{"compound": "Ag2F3", "space_group": "R-3c", "method": "HSEsol", "calculated VBM–CBM gap [eV]": 0.00}
{"compound": "LiAgCO₃", "space_group": "P1", "system": "P1 chemical order, 50% hetero-pairs", "method": "DFT (PBEsol)", "calculated VBM–CBM gap [eV]": 1.63}
{"compound": "lanthanum tantalate (LaTaO₄)", "space_group": "P4̄m2", "method": "GW (G0W0 from PBE)", "calculated VBM–CBM gap [eV]": 3.17}
{"compound": "InI", "space_group": "Cmcm", "system": "at 3 GPa", "method": "LDA (VWN)", "calculated VBM–CBM gap [eV]": 0.65}